Calculated properties

monoclinic MgPt₂ (C2/m); r²SCAN; optical reflectivity R at 450 nm 56 %; optical reflectivity R at 550 nm 56 %; optical reflectivity R at 633 nm 58 %; optical reflectivity R at 650 nm 59 %
Ba2PdCuBi2 (P-6m2); r2SCAN+rVV10; optical reflectivity R at 450 nm 30 %; optical reflectivity R at 550 nm 43 %; optical reflectivity R at 633 nm 40 %; optical reflectivity R at 650 nm 40 %
tetragonal Nb₂CuZn (P4/mmm); r²SCAN; optical reflectivity R at 450 nm 55 %; optical reflectivity R at 550 nm 52 %; optical reflectivity R at 633 nm 50 %; optical reflectivity R at 650 nm 50 %
tetragonal TiAgAl₂ (P4/mmm); r²SCAN; optical reflectivity R at 450 nm 49 %; optical reflectivity R at 550 nm 51 %; optical reflectivity R at 633 nm 55 %; optical reflectivity R at 650 nm 55 %
monoclinic ZrPtSi₃ (P2/m); r²SCAN; optical reflectivity R at 450 nm 50 %; optical reflectivity R at 550 nm 52 %; optical reflectivity R at 633 nm 52 %; optical reflectivity R at 650 nm 52 %
tetragonal La₃Cu₂Zn (P4/mmm); r²SCAN; optical reflectivity R at 450 nm 56 %; optical reflectivity R at 550 nm 57 %; optical reflectivity R at 633 nm 55 %; optical reflectivity R at 650 nm 55 %
orthorhombic Mg₈RuAu₂ (Immm); r²SCAN; optical reflectivity R at 450 nm 61 %; optical reflectivity R at 550 nm 60 %; optical reflectivity R at 633 nm 60 %; optical reflectivity R at 650 nm 61 %
tetragonal La₃Cu₄P₄F₂ (I4/mmm); r²SCAN; optical reflectivity R at 450 nm 40 %; optical reflectivity R at 550 nm 47 %; optical reflectivity R at 633 nm 44 %; optical reflectivity R at 650 nm 43 %